DFT results

Eu3Hf3Sb4 (P-31m) by DFT-r2SCAN (remark: the magnetic order is undecided) -> net spin moment 0.7 Bohr magnetons per atom